First-principles data

amorphous indium-gallium oxide (1:1 In:Ga), metal with a share of the trapped electrons at an O vacancy (charge 0)
functional: r2SCAN meta-GGA
remark: such values missed their lab check; a learned potential made the glass; some sites may ionize in a larger cell; some sites aren't minima in HSE06; some sites include a lasting rearrangement of the glass
size of the quadrupole coupling C_Q of ⁷¹Ga (mean over 30 sites where that is Ga): 18.5 MHz
size of the quadrupole coupling C_Q of ⁷¹Ga (lowest of 30 sites where that is Ga): 9.3 MHz
size of the quadrupole coupling C_Q of ⁷¹Ga (highest of 30 sites where that is Ga): 38.7 MHz
scatter (1σ) of the size of the quadrupole coupling C_Q of ⁷¹Ga (over 30 sites where that is Ga): 5.6 MHz
size of the quadrupole coupling C_Q of ⁷¹Ga (mean over the 24 sites where it's bonded to 3 O): 19.1 MHz
size of the quadrupole coupling C_Q of ⁷¹Ga (mean over the 6 sites where it's bonded to 4 O): 16.0 MHz

amorphous gallium-zinc oxide (1:2 Ga:Zn), metal atom (of those within 4 Å) whose 1s level changes most at an O vacancy (charge +2)
functional: LAK on r²SCAN geometries
remark: such values missed their lab check; a learned potential made the glass; some sites include a lasting rearrangement of the glass
size of the quadrupole coupling C_Q of ⁷¹Ga (mean over 6 sites where that is Ga): 41.4 MHz
size of the quadrupole coupling C_Q of ⁷¹Ga (lowest of 6 sites where that is Ga): 13.4 MHz
size of the quadrupole coupling C_Q of ⁷¹Ga (highest of 6 sites where that is Ga): 66.9 MHz
scatter (1σ) of the size of the quadrupole coupling C_Q of ⁷¹Ga (over 6 sites where that is Ga): 26.2 MHz
size of the quadrupole coupling C_Q of ⁷¹Ga (mean over the 3 sites where it's bonded to 3 O): 65.0 MHz
size of the quadrupole coupling C_Q of ⁷¹Ga (mean over the 3 sites where it's bonded to 4 O): 17.7 MHz